At the r²SCAN level, Sn₃Ni₄Si (space group P2₁/m, #11) shows a crystallographic density Dx of 8.29 g/cc, an E_compound − E_competing phases of 115 meV/atom, an atomization energy per atom of 4.32 eV per atom and a Fermi-level density of states of 0.27 per eV per atom.
According to r²SCAN+rVV10, BiAuSb (space group C2, #5) has a crystallographic density Dx of 10.33 g/cc, an E_compound − E_competing phases of 53 meV/atom, an atomization energy per atom of 3.03 eV per atom and a Fermi-level density of states of 0.32 per eV per atom.
According to r²SCAN+U, CaPbTi2O6 (space group Amm2) has a crystallographic density Dx of 5.71 g/cc and an E_compound − E_competing phases of 15 meV/atom.
At the r²SCAN level, Ti4Zn3Ga (space group Pmmm) (no spin) shows a crystallographic density Dx of 6.22 g/cc, an atomization energy per atom of 3.56 eV per atom and a Fermi-level density of states of 0.964 per eV per atom.
At the B3LYP level, AlSi28C3 (space group I-43m) shows a crystallographic density Dx of 2.38 g/cc and an E_compound − E_competing phases of 222 meV/atom.
At the r²SCAN level, NbZr₂C₂ (space group C2/m, #12) shows a crystallographic density Dx of 6.74 g/cc, an E_compound − E_competing phases of 14 meV/atom, an atomization energy per atom of 7.42 eV per atom and a Fermi-level density of states of 0.29 per eV per atom.
According to HSE06, GaBi₂O₅ (space group C2/c, #15) has a crystallographic density Dx of 7.59 g/cc and an E_compound − E_competing phases of 100 meV/atom.
According to r²SCAN, Lu15Bi16ReO48 (space group P1) has a crystallographic density Dx of 9.49 g/cc, an E_compound − E_competing phases of 77 meV/atom and an atomization energy per atom of 5.50 eV per atom.
At the r²SCAN+rVV10 level, Gd₂Li₂Sb₂Se₉ (space group Pbam, #55) shows a crystallographic density Dx of 5.62 g/cc, an E_compound − E_competing phases of 31 meV/atom and an atomization energy per atom of 3.87 eV per atom.
According to r²SCAN, MnTaHf (space group I4mm, #107) has a crystallographic density Dx of 13.93 g/cc, an E_compound − E_competing phases of 112 meV/atom, an atomization energy per atom of 5.84 eV per atom and a Fermi-level density of states of 0.84 per eV per atom.
At the r²SCAN+rVV10 level, Rb2SbBr5 (space group Pnma) shows a crystallographic density Dx of 4.00 g/cc, an E_compound − E_competing phases of 9 meV/atom and an atomization energy per atom of 2.83 eV per atom.
At the r²SCAN level, PtBa₄O₆ (space group R3̄c, #167) shows a crystallographic density Dx of 7.25 g/cc, an E_compound − E_competing phases of -27 meV/atom and an atomization energy per atom of 5.17 eV per atom.